At the DD-PBE0 on HSE06 geometries level, B on N's site in BN (F-43m) (charge +1, spin 1/2, about Cs symmetry, nucleus: B with 4 N at 1.55 to 1.59 Å, 3.85 Å from the atom with the most spin) (remark: the ground state is unsure) shows an isotropic ¹¹B hyperfine coupling constant of 8.06 MHz, a b(¹¹B) (A∥ = a + 2b) of 2.09 MHz, an e²qQ/h for ¹¹B of 0.53 MHz and a Voronoi spin population of the atom of 0.015 electrons.